DFT results

SnRh6Mo (space group P4/mmm, No. 123), -2% biaxial strain in the (001) plane by MGGAC => DOS within ~0.2 eV of E_F 0.569 states/eV per atom